Simulation summary

compound  space group  method  remark  energy of mixing from TaNb3B4 and TaNb3C4 in the Cm structure [meV/atom]
monoclinic TaNb₃B₃C  Cm  DFT-r2SCAN  doubtful: the cell and its end members may not have kept one structure  195.5
monoclinic ordered Ta₀.₅Nb₁.₅BC  Cm  DFT-r2SCAN  doubtful: the cell and its end members may not have kept one structure  402.6